PBEsol predicts that a neutral Cu vacancy (V_Cu) (next to 1 Au, 1 Cu and 6 Sn) in Au₂Cu₃InSn₆ (space group No. 8) (36-atom cell) has a density of electronic states g(E) within roughly 0.4 eV on either side of the Fermi level of 0.360 states/eV per atom. r2SCAN gives a neutral Au-on-Pd antisite (Au_Pd) in PdAuO₂ (space group No. 194) (32-atom cell) a density of electronic states g(E) within roughly 0.4 eV on either side of the Fermi level of 0.537 states/eV per atom. r2SCAN+SOC gives Al substituting for In in InTe (space group Fm-3m) (1 in 16) a density of electronic states g(E) within roughly 0.4 eV on either side of the Fermi level of 0.426 states/eV per atom. HSE06 gives a neutral La vacancy (V_La) in La₃FeAl₃Si₂ (space group No. 157) (27-atom cell) a density of electronic states g(E) within roughly 0.4 eV on either side of the Fermi level of 0.322 states/eV per atom, a degree of spin polarisation around EF of 18.89 %, a total spin moment ms of the cell of 7.133 μB and a largest atomic spin magnetic moment of 3.010 μB. r2SCAN gives vanadium-site Sn (Sn_V) (site 2 of 3) in V₅Mn₆Ga (space group No. 12) (1 in 10) (remark: doubtful) a density of electronic states g(E) within roughly 0.4 eV on either side of the Fermi level of 0.449 states/eV per atom, a degree of spin polarisation around EF of 15.25 %, a total spin moment ms of the cell of 15.05 μB and a largest atomic spin magnetic moment of 3.283 μB. r2SCAN predicts that Hf substituting for Ir in IrAl3 (space group P63/mmc) (12.5% Hf) has a density of electronic states g(E) within roughly 0.4 eV on either side of the Fermi level of 0.155 states/eV per atom. HSE06 predicts that YScPd (space group No. 62) has a density of electronic states g(E) within roughly 0.4 eV on either side of the Fermi level of 0.850 states/eV per atom. r2SCAN predicts that Ag-site Cd (Cd_Ag) (next to 5 Ag and 5 Sc) in Sc₂AuAg₃ (space group No. 99) (1 in 12) has a density of electronic states g(E) within roughly 0.4 eV on either side of the Fermi level of 0.356 states/eV per atom.